## Al5 Cu1 Pt1 Sr1 (Imm2), (0 1 0) surface plane, slab thickness = 14.6 Å
r²SCAN results
surface energy per unit area: 1.31 J/m2

## Ge1 O4 V1 (I4₁md), (1 1 0) surface plane, slab thickness = 4.4 Å
CHGNet 0.3.0 (machine-learned potential) results
surface energy per unit area: 0.50 J/m2

## vacancy-ordered double perovskite Rb₂ZrCl₆, (1 1 1) surface plane, slab thickness = 11.7 Å
r2SCAN+rVV10 results
surface energy per unit area: 0.15 J/m2

## In2 Ti1 (Cmmm), (1 0 0) surface plane, slab thickness = 8.5 Å
HSEsol+SOC results
remark: doubtful: it includes the strain energy of another functional's geometry
surface energy per unit area: 1.18 J/m2

## La3SnSb2 (Immm), (010) surface, 9.7 Å film
r2SCAN+SOC results
surface energy per unit area: 0.57 J/m2

## Gd1 K1 S2 (R3̄m), (112̄0) surface plane, slab thickness = 8.1 Å
PBEsol results
surface energy per unit area: 0.71 J/m2

## Zr4RuRh (P4/mmm), (110) surface, 9.3 Å film
r2SCAN+rVV10 results
surface energy per unit area: 2.02 J/m2

## ScPdCu (Cmcm), (100) surface, 4.2 Å film
PBEsol results
surface energy per unit area: 1.60 J/m2

## GePbC (P-3m1), (11-20) surface, 3.9 Å film
PBEsol results
surface energy per unit area: 0.80 J/m2

## Hf3ZnO (Cmcm), (110) surface, 9.6 Å film
r²SCAN results
surface energy per unit area: 2.08 J/m2

## Ga2 V1 Zr6 (P6̄2m), (101̄0) surface plane, slab thickness = 13.0 Å
optB88-vdW results
remark: doubtful: it includes the strain energy of another functional's geometry
surface energy per unit area: 1.78 J/m2

## PdNiIn3 (P-3m1), (11-20) surface, 8.9 Å film
HSE12s results
remark: doubtful: it includes the strain energy of another functional's geometry
surface energy per unit area: 0.97 J/m2

## In1 P1 (P4₂/mnm), (1 0 0) surface plane, slab thickness = 10.8 Å
Vashishta (force field) results
surface energy per unit area: 0.32 J/m2
experimental value: In1 P1 (F-43m): surface energy = 0.86 J/m² ((110) face, fracture surface energy)

## K2CdGeO4 (I-4), (100) surface, 8.8 Å film
vdW-DF2 results
remark: doubtful: it includes the strain energy of another functional's geometry
surface energy per unit area: 0.62 J/m2

## Ag1 Cl3 Mg1 (P2₁/m), (0 1 0) surface plane, slab thickness = 13.0 Å
r²SCAN results
remark: doubtful: it includes the strain energy of another functional's geometry
surface energy per unit area: 0.25 J/m2

## N1 V8 (P4₂/mnm), (1 0 0) surface plane, slab thickness = 4.3 Å
r2SCAN+rVV10 results
surface energy per unit area: 3.23 J/m2